{"compound": "GeHfO3", "space_group": "No. 221", "system": "at 6 GPa", "method": "HSE06+BSE", "n_BSE(589 nm)": 2.981}
{"compound": "Y3ScIn4O12", "space_group": "No. 6", "method": "HSE06+BSE", "n_BSE(589 nm)": 2.111}
{"compound": "LuAlH6", "space_group": "No. 166", "system": "at 4 GPa", "method": "HSE06+BSE", "n_BSE(589 nm)": 2.779}
{"compound": "Ca2SnO4", "space_group": "No. 139", "method": "G0W0+BSE", "n_BSE(589 nm)": 1.929}
{"compound": "InSiGe2C3N", "space_group": "No. 6", "method": "HSE06+BSE", "n_BSE(589 nm)": 2.810}
{"compound": "BaZrO3", "space_group": "No. 140", "system": "+4.5% shear deformation between [110] and [001]", "method": "HSE06+BSE", "n_BSE(589 nm)": 2.242}
{"compound": "PbZrO3", "space_group": "No. 167", "system": "in the CaZrO3 lattice", "method": "HSE06+BSE", "n_BSE(589 nm)": 2.638, "lab value": "unstrained PbZrO3 (Pbam): refractive index 2.16 (at 589 nm, least principal value)"}
{"compound": "Zn3InAlS6", "space_group": "No. 146", "method": "G0W0+BSE", "n_BSE(589 nm)": 2.397}
{"compound": "γ-MgH2", "method": "HSE06+BSE", "n_BSE(589 nm)": 2.195, "lab value": "MgH2 (P42/mnm): refractive index 1.96 (at 589 nm, greatest principal value)"}
{"compound": "Ga5AlB2N8", "space_group": "P3m1", "system": "at 3 GPa", "method": "HSE06+BSE", "n_BSE(589 nm)": 2.329}
{"compound": "NaCdI3", "space_group": "No. 148", "method": "HSE06+BSE", "n_BSE(589 nm)": 2.381}
{"compound": "Ba3Sc4O9", "space_group": "No. 148", "system": "-2% (0001) biaxial strain", "method": "HSE06+BSE", "n_BSE(589 nm)": 2.177}
{"compound": "GaSF", "space_group": "P3m1", "system": "at 2 GPa", "method": "G0W0+BSE", "n_BSE(589 nm)": 2.094}
{"compound": "C4H4Cl2", "space_group": "No. 2", "system": "at 3 GPa", "method": "G0W0+BSE", "n_BSE(589 nm)": 1.899}
{"compound": "Zn3P2O8", "space_group": "No. 2", "system": "[010] axis strained uniaxially by -0.75%", "method": "G0W0+BSE", "n_BSE(589 nm)": 1.760}
{"compound": "GaScAl2N4", "space_group": "I-4m2", "method": "HSE06+BSE", "n_BSE(589 nm)": 2.621}
{"compound": "orthorhombic-I ZrO2", "system": "+1.5% shear deformation between [010] and [001]", "method": "G0W0+BSE", "n_BSE(589 nm)": 2.328, "lab value": "unstrained ZrO2 (phase not stated): refractive index 2.19 (average index)"}
{"compound": "SrCaLu4O8", "space_group": "No. 38", "method": "HSE06+BSE", "n_BSE(589 nm)": 2.067}
{"compound": "GaBrI2", "space_group": "P-1", "system": "at 4 GPa", "method": "G0W0+BSE", "n_BSE(589 nm)": 2.304}
{"compound": "titanite-type CaGe2O5", "space_group": "No. 15", "system": "+5.4% shear deformation between [100] and [010]", "method": "HSE06+BSE", "n_BSE(589 nm)": 1.949}
{"compound": "MgZnSn2P4O16", "space_group": "No. 12", "method": "HSE06+BSE", "n_BSE(589 nm)": 1.752}
{"compound": "BaPbAl4S8", "space_group": "No. 89", "system": "+3% (100) biaxial strain", "method": "HSE06+BSE", "n_BSE(589 nm)": 2.595}
{"compound": "Sc6O6SeS2", "space_group": "No. 162", "method": "HSE06+BSE", "n_BSE(589 nm)": 2.534}
{"compound": "ScAlO3", "space_group": "No. 167", "method": "HSE06+BSE", "n_BSE(589 nm)": 2.091}